amorphous-phase In2O3, O atom (bonded to 3 In; 2.70 Å from the defect) at interstitial H (charge -1; as H on metal; nearest metals In at 1.8 Å, In at 2.2 Å, In at 2.8 Å, In at 3.4 Å and In at 3.5 Å) by DFT-r2SCAN (remark: not checked against measurements; a learned potential made the glass; usually not the lowest form at this charge; without the cell's charged background, about 0.2 eV higher per unit of positive charge; with the core hole its sign may differ) -> initial-state O 1s core-level shift (CLS) from the mean O binding energy in the defect-free film -0.07 eV, O 1s binding energy shift in the initial-state approximation, relative to the same atom without the defect -0.07 eV
amorphous-phase InGaZnO4, O atom (bonded to 1 In, 1 Ga and 2 Zn; to 1 In, 1 Ga and 1 Zn without the defect; 3.08 Å from the defect) at an O vacancy holding two H (charge 0; as two H on metals; the missing O was bonded to 1 Ga and 2 Zn; nearest metals Zn at 1.5 Å, Zn at 2.7 Å, Zn at 2.8 Å, Zn at 3.5 Å and Ga at 3.5 Å) by DFT-r2SCAN (remark: not checked against measurements; a learned potential made the glass; the structure isn't a minimum in HSE06; includes a lasting rearrangement of the glass; with the core hole its sign may differ) -> initial-state O 1s core-level shift (CLS) from the mean O binding energy in the defect-free film -0.21 eV, O 1s binding energy shift in the initial-state approximation, relative to the same atom without the defect 0.58 eV
amorphous Ga-Zn oxide (Ga:Zn = 1:2), O atom (bonded to 2 Ga and 1 Zn; 3.29 Å from the defect) at interstitial H (charge -1; as H on metal; nearest metals Zn at 1.7 Å, Zn at 1.7 Å, Zn at 2.6 Å, Ga at 2.6 Å and Zn at 3.4 Å) by DFT-r2SCAN (remark: not checked against measurements; a learned potential made the glass; usually not the lowest form at this charge; without the cell's charged background, about 0.2 eV higher per unit of positive charge; with the core hole its sign may differ) -> initial-state O 1s core-level shift (CLS) from the mean O binding energy in the defect-free film -0.23 eV, O 1s binding energy shift in the initial-state approximation, relative to the same atom without the defect -0.01 eV
a-In-Zn-O (cation ratio In:Zn = 1:3), O atom (bonded to 2 In and 2 Zn; 3.39 Å from the defect) at interstitial H (charge -1; as a hydroxyl; nearest metals In at 2.4 Å, Zn at 2.5 Å, Zn at 2.6 Å, Zn at 2.8 Å and Zn at 2.9 Å) by DFT-r2SCAN (remark: not checked against measurements; a learned potential made the glass; it may ionize in a larger cell; metals trap two of the electrons, and in HSE06 such forms are almost never as stable as charge +1; includes a lasting rearrangement of the glass; without the cell's charged background, about 0.2 eV higher per unit of positive charge; with the core hole its sign may differ) -> initial-state O 1s core-level shift (CLS) from the mean O binding energy in the defect-free film 0.08 eV, O 1s binding energy shift in the initial-state approximation, relative to the same atom without the defect -0.16 eV
a-In-Ga-O (cation ratio In:Ga = 1:5), O atom (bonded to 2 In and 2 Ga; 3.51 Å from the defect) at an O vacancy holding one H (charge +1; as H on metal; the missing O was bonded to 3 Ga; nearest metals Ga at 1.9 Å, Ga at 2.1 Å, Ga at 2.3 Å, In at 3.0 Å and Ga at 3.4 Å) by DFT-r2SCAN (remark: not checked against measurements; a learned potential made the glass; without the cell's charged background, about 0.2 eV higher per unit of positive charge; with the core hole its sign may differ) -> initial-state O 1s core-level shift (CLS) from the mean O binding energy in the defect-free film 0.10 eV, O 1s binding energy shift in the initial-state approximation, relative to the same atom without the defect 0.01 eV
amorphous multicomponent oxide with In, Ga and Zn cations in a mole ratio of 2:1:3, O atom (neighbours Zn at 2.10 Å (which has 5 O), In at 2.20 Å (5 O), In at 2.27 Å (5 O), In at 2.33 Å (6 O); 2.66 Å from the defect) at an O vacancy (charge +2; the missing O was bonded to 2 In and 2 Zn; nearest metals Zn at 2.5 Å, Zn at 2.5 Å, In at 2.5 Å, In at 3.0 Å and Zn at 3.1 Å) by DFT-r2SCAN (remark: not checked against measurements; a learned potential made the glass; without the cell's charged background, about 0.2 eV higher per unit of positive charge; with the core hole its sign may differ) -> initial-state O 1s core-level shift (CLS) from the mean O binding energy in the defect-free film 0.35 eV, O 1s binding energy shift in the initial-state approximation, relative to the same atom without the defect 0.60 eV
amorphous-phase Ga2O3, O atom (bonded to 3 Ga; 3.08 Å from the defect) at an O vacancy (charge 0; the missing O was bonded to 3 Ga; nearest metals Ga at 1.3 Å, Ga at 1.7 Å, Ga at 2.4 Å, Ga at 3.3 Å and Ga at 3.7 Å) by DFT-r2SCAN (remark: not checked against measurements; a learned potential made the glass; with the core hole its sign may differ) -> initial-state O 1s core-level shift (CLS) from the mean O binding energy in the defect-free film 0.16 eV, O 1s binding energy shift in the initial-state approximation, relative to the same atom without the defect -0.07 eV
amorphous multicomponent oxide with In, Ga and Zn cations in a mole ratio of 2:1:1, O atom (bonded to 3 In and 1 Ga; 2.87 Å from the defect) at an O vacancy (charge +2; the missing O was bonded to 2 In and 1 Ga; nearest metals In at 2.2 Å, Ga at 2.9 Å, Zn at 3.2 Å, In at 3.4 Å and Ga at 3.8 Å) by DFT-r2SCAN (remark: not checked against measurements; a learned potential made the glass; without the cell's charged background, about 0.2 eV higher per unit of positive charge; with the core hole its sign may differ) -> initial-state O 1s core-level shift (CLS) from the mean O binding energy in the defect-free film 0.25 eV, O 1s binding energy shift in the initial-state approximation, relative to the same atom without the defect 0.08 eV
amorphous In-Ga-Zn oxide (In:Ga:Zn = 1:1:4), O atom (bonded to 3 In and 1 Ga; 3.16 Å from the defect) at interstitial H (charge -1; as H on metal; nearest metals Ga at 1.6 Å, In at 2.2 Å, Zn at 2.5 Å, In at 3.4 Å and Ga at 3.5 Å) by DFT-r2SCAN (remark: not checked against measurements; a learned potential made the glass; usually not the lowest form at this charge; includes a lasting rearrangement of the glass; without the cell's charged background, about 0.2 eV higher per unit of positive charge; with the core hole its sign may differ) -> initial-state O 1s core-level shift (CLS) from the mean O binding energy in the defect-free film 0.07 eV, O 1s binding energy shift in the initial-state approximation, relative to the same atom without the defect -0.04 eV
amorphous multicomponent oxide with In, Ga and Zn cations in a mole ratio of 2:2:1, O atom (bonded to 1 In and 2 Ga; 3.40 Å from the defect) at interstitial H (charge +1; as a hydroxyl; nearest metals Ga at 2.3 Å, Ga at 2.5 Å, Zn at 2.6 Å, In at 2.7 Å and Zn at 3.2 Å) by DFT-r2SCAN (remark: not checked against measurements; a learned potential made the glass; without the cell's charged background, about 0.2 eV higher per unit of positive charge; with the core hole its sign may differ) -> initial-state O 1s core-level shift (CLS) from the mean O binding energy in the defect-free film -0.15 eV, O 1s binding energy shift in the initial-state approximation, relative to the same atom without the defect 0.06 eV
amorphous multicomponent oxide with In, Ga and Zn cations in a mole ratio of 1:2:1, O atom (bonded to 1 In and 2 Ga; 3.31 Å from the defect) at an O vacancy holding one H (charge +1; as H on metal; the missing O was bonded to 1 In, 1 Ga and 1 Zn; nearest metals Ga at 1.7 Å, Zn at 1.9 Å, In at 2.9 Å, Zn at 3.5 Å and Ga at 3.5 Å) by DFT-r2SCAN (remark: not checked against measurements; a learned potential made the glass; includes a lasting rearrangement of the glass; without the cell's charged background, about 0.2 eV higher per unit of positive charge; with the core hole its sign may differ) -> initial-state O 1s core-level shift (CLS) from the mean O binding energy in the defect-free film -0.20 eV, O 1s binding energy shift in the initial-state approximation, relative to the same atom without the defect -0.13 eV
amorphous multicomponent oxide with In, Ga and Zn cations in a mole ratio of 3:1:1, O atom (bonded to 2 In and 2 Ga; 3.75 Å from the defect) at interstitial H (charge -1; as a hydroxyl; nearest metals In at 2.7 Å, In at 2.7 Å, In at 3.0 Å, In at 3.3 Å and In at 3.5 Å) by DFT-r2SCAN (remark: not checked against measurements; a learned potential made the glass; it may ionize in a larger cell; metals trap two of the electrons, and in HSE06 such forms are almost never as stable as charge +1; without the cell's charged background, about 0.2 eV higher per unit of positive charge; with the core hole its sign may differ) -> initial-state O 1s core-level shift (CLS) from the mean O binding energy in the defect-free film -0.07 eV, O 1s binding energy shift in the initial-state approximation, relative to the same atom without the defect -0.03 eV
amorphous multicomponent oxide with In, Ga and Zn cations in a mole ratio of 5:1:3, O atom (bonded to 2 In and 2 Zn; 3.88 Å from the defect) at interstitial H (charge +1; as a hydroxyl; nearest metals Zn at 2.4 Å, In at 2.7 Å, Ga at 2.8 Å, In at 2.8 Å and Zn at 3.0 Å) by DFT-r2SCAN (remark: not checked against measurements; a learned potential made the glass; without the cell's charged background, about 0.2 eV higher per unit of positive charge; with the core hole its sign may differ) -> initial-state O 1s core-level shift (CLS) from the mean O binding energy in the defect-free film 0.35 eV, O 1s binding energy shift in the initial-state approximation, relative to the same atom without the defect 0.11 eV
amorphous In-Ga-Zn oxide (In:Ga:Zn = 2:3:1), O atom (bonded to 1 In and 3 Ga; 3.35 Å from the defect) at interstitial H (charge +1; as a hydroxyl; nearest metals Ga at 2.4 Å, In at 2.4 Å, Zn at 2.5 Å, Ga at 2.6 Å and Ga at 2.9 Å) by DFT-r2SCAN (remark: not checked against measurements; a learned potential made the glass; without the cell's charged background, about 0.2 eV higher per unit of positive charge; with the core hole its sign may differ) -> initial-state O 1s core-level shift (CLS) from the mean O binding energy in the defect-free film 0.73 eV, O 1s binding energy shift in the initial-state approximation, relative to the same atom without the defect 0.10 eV
a-In-Ga-O (cation ratio In:Ga = 3:1), O atom (bonded to 3 In and 1 Ga; 3.07 Å from the defect) at interstitial H (charge +1; as a hydroxyl; nearest metals In at 2.4 Å, Ga at 2.6 Å, In at 2.7 Å, In at 2.9 Å and Ga at 3.2 Å) by DFT-r2SCAN (remark: not checked against measurements; a learned potential made the glass; without the cell's charged background, about 0.2 eV higher per unit of positive charge; with the core hole its sign may differ) -> initial-state O 1s core-level shift (CLS) from the mean O binding energy in the defect-free film 0.86 eV, O 1s binding energy shift in the initial-state approximation, relative to the same atom without the defect 0.13 eV
amorphous multicomponent oxide with In, Ga and Zn cations in a mole ratio of 10:1:1, O atom (bonded to 3 In; 3.94 Å from the defect) at interstitial H (charge +1; as a hydroxyl; nearest metals Zn at 2.2 Å, In at 2.5 Å, In at 2.6 Å, In at 2.7 Å and In at 2.9 Å) by DFT-r2SCAN (remark: not checked against measurements; a learned potential made the glass; without the cell's charged background, about 0.2 eV higher per unit of positive charge; with the core hole its sign may differ) -> initial-state O 1s core-level shift (CLS) from the mean O binding energy in the defect-free film -0.59 eV, O 1s binding energy shift in the initial-state approximation, relative to the same atom without the defect 0.15 eV
amorphous In-Ga-Zn oxide (In:Ga:Zn = 1:3:2), O atom (bonded to 3 Ga; 3.01 Å from the defect) at an O vacancy (charge +2; the missing O was bonded to 1 In and 2 Ga; nearest metals Ga at 2.3 Å, In at 2.3 Å, Ga at 2.8 Å, Ga at 3.2 Å and Ga at 3.2 Å) by DFT-r2SCAN (remark: not checked against measurements; a learned potential made the glass; without the cell's charged background, about 0.2 eV higher per unit of positive charge; with the core hole its sign may differ) -> initial-state O 1s core-level shift (CLS) from the mean O binding energy in the defect-free film 0.15 eV, O 1s binding energy shift in the initial-state approximation, relative to the same atom without the defect 0.20 eV
a-In-Zn-O (cation ratio In:Zn = 1:2), O atom (bonded to 1 In and 3 Zn; 3.01 Å from the defect) at interstitial H (charge -1; as H on metal; nearest metals Zn at 1.5 Å, In at 2.2 Å, Zn at 2.5 Å, In at 2.6 Å and Zn at 2.8 Å) by DFT-r2SCAN (remark: not checked against measurements; a learned potential made the glass; usually not the lowest form at this charge; includes a lasting rearrangement of the glass; without the cell's charged background, about 0.2 eV higher per unit of positive charge; with the core hole its sign may differ) -> initial-state O 1s core-level shift (CLS) from the mean O binding energy in the defect-free film 0.20 eV, O 1s binding energy shift in the initial-state approximation, relative to the same atom without the defect -0.06 eV
amorphous multicomponent oxide with In, Ga and Zn cations in a mole ratio of 3:1:2, O atom (bonded to 3 In and 1 Zn; 2.58 Å from the defect) at interstitial H (charge +1; as a hydroxyl; nearest metals In at 2.6 Å, In at 2.6 Å, In at 2.7 Å, In at 3.1 Å and In at 3.3 Å) by DFT-r2SCAN (remark: not checked against measurements; a learned potential made the glass; without the cell's charged background, about 0.2 eV higher per unit of positive charge; with the core hole its sign may differ) -> initial-state O 1s core-level shift (CLS) from the mean O binding energy in the defect-free film -0.46 eV, O 1s binding energy shift in the initial-state approximation, relative to the same atom without the defect 0.08 eV
a-Ga-Zn-O (cation ratio Ga:Zn = 1:1), O atom (bonded to 1 Ga and 3 Zn; to 1 Ga and 2 Zn without the defect; 3.92 Å from the defect) at interstitial H (charge -1; as a hydroxyl; nearest metals Zn at 2.5 Å, Ga at 2.6 Å, Zn at 2.6 Å, Zn at 2.6 Å and Zn at 2.6 Å) by DFT-r2SCAN (remark: not checked against measurements; a learned potential made the glass; it may ionize in a larger cell; metals trap two of the electrons, and in HSE06 such forms are almost never as stable as charge +1; includes a lasting rearrangement of the glass; without the cell's charged background, about 0.2 eV higher per unit of positive charge; with the core hole its sign may differ) -> initial-state O 1s core-level shift (CLS) from the mean O binding energy in the defect-free film -0.33 eV, O 1s binding energy shift in the initial-state approximation, relative to the same atom without the defect -0.26 eV
amorphous In-Ga-Zn oxide (In:Ga:Zn = 4:2:3), O atom (bonded to 1 Ga and 2 Zn; 3.68 Å from the defect) at an O vacancy (charge +2; the missing O was bonded to 2 In, 1 Ga and 1 Zn; nearest metals Ga at 2.1 Å, In at 2.4 Å, In at 2.5 Å, Zn at 2.7 Å and In at 3.0 Å) by DFT-r2SCAN (remark: not checked against measurements; a learned potential made the glass; without the cell's charged background, about 0.2 eV higher per unit of positive charge; with the core hole its sign may differ) -> initial-state O 1s core-level shift (CLS) from the mean O binding energy in the defect-free film -0.09 eV, O 1s binding energy shift in the initial-state approximation, relative to the same atom without the defect 0.30 eV
amorphous multicomponent oxide with In, Ga and Zn cations in a mole ratio of 4:1:1, O atom (bonded to 2 In and 1 Ga; 2.79 Å from the defect) at an O vacancy holding two H (charge +2; as one H on metal and a hydroxyl; the missing O was bonded to 3 In and 1 Ga; nearest metals In at 2.2 Å, In at 2.2 Å, In at 2.3 Å, Ga at 2.4 Å and In at 3.1 Å) by DFT-r2SCAN (remark: not checked against measurements; a learned potential made the glass; without the cell's charged background, about 0.2 eV higher per unit of positive charge; with the core hole its sign may differ) -> initial-state O 1s core-level shift (CLS) from the mean O binding energy in the defect-free film 0.64 eV, O 1s binding energy shift in the initial-state approximation, relative to the same atom without the defect 0.47 eV
SiO2/Si(001) interface at a compressive biaxial strain of 1.5%, model's only O atom bonded to one H and one Si in the amorphous SiO2 in a stack by PBEsol on HSE06 geometries (remark: atoms' shifts narrowly missed their lab check; one small model of the interface) -> initial-state O 1s core-level shift relative to the mean line inside amorphous SiO2 -0.51 eV
a-In-Ga-O (cation ratio In:Ga = 2:1), O atom (of a hydroxyl; neighbours Ga at 1.91 Å (which has 5 O), In at 2.32 Å (6 O); H at 0.973 Å; 0.97 Å from the defect) at interstitial H (charge +1; as a hydroxyl; nearest metals Ga at 2.4 Å, In at 2.7 Å, Ga at 2.8 Å, Ga at 3.0 Å and In at 3.2 Å) by DFT-r2SCAN (remark: not checked against measurements; a learned potential made the glass; without the cell's charged background, about 0.2 eV higher per unit of positive charge; with the core hole its sign may differ) -> initial-state O 1s core-level shift (CLS) from the mean O binding energy in the defect-free film 0.40 eV, O 1s binding energy shift in the initial-state approximation, relative to the same atom without the defect 0.69 eV